First-principles data

crystal	symmetry	system	theory	remark	result
free-standing HfO2 slab (parent phase: antipolar orthorhombic Pbca, orientation: (210), cation layers: 8)	-	indexing cell 10.0 Å × 5.2 Å × 5.0 Å, H2O uptake of 6 per 73 Å² per side	one-shot HSE06 on r2SCAN+rVV10 orbitals and geometries	not checked against measurements	ΔE vs. bulk m-phase (P21/c) and free H2O at 0 K -8.1 meV per cation; parent-crystal ΔE vs. bulk monoclinic (P21/c) 56.9 meV per cation
InP	F-43m	ordered alloy with Al on 1 of 8 In sites, neutral In7AlP8 cell of symmetry F-43m, in shear on (111) along [11-2], other stresses relaxed	r2SCAN meta-GGA	-	strain along the plane normal under 21% shear -0.4 %; strain along the plane normal under 24.5% shear -0.6 %; strain along the plane normal under 28% shear -0.9 %; strain along the plane normal under 31.5% shear -1.3 %; strain along the plane normal under 35% shear -1.6 %; strain along the plane normal under 38.5% shear -2.0 %
GaN (gallium nitride)	#186	ordered substitutional alloy with Mg occupying 1/8 of the Ga sites, wurtzite, charge-neutral Ga7MgN8 supercell, space group P3m1, uniaxial tension along [0001], other stress components relaxed	DFT (PBEsol)	not checked against measurements; earlier instabilities weren't tested	ideal tensile strength σ_ideal at the first Cauchy stress maximum 31.4 GPa; engineering strain at the peak of the tensile stress–strain curve 14 %; change in ideal tensile strength relative to the pure host -6.4 %
amorphous indium-zinc oxide (5:1 In:Zn)	-	O atom (of those within 4 Å) whose 1s level changes most at an O vacancy (charge +2)	LAK with a full core hole on r2SCAN geometries	such values missed their lab check; a learned potential made the glass; some sites aren't minima in HSE06; some sites include a lasting rearrangement of the glass	shift in the centre of gravity of the O K-edge absorption with respect to the same atom in the absence of the defect, mean across the 8 sites with 3 In and 1 Zn bonded neighbours -0.18 eV; averaged shift in the mean absorption energy of the O K edge relative to the same atom without the defect, 13 sites bonded to 4 In -0.17 eV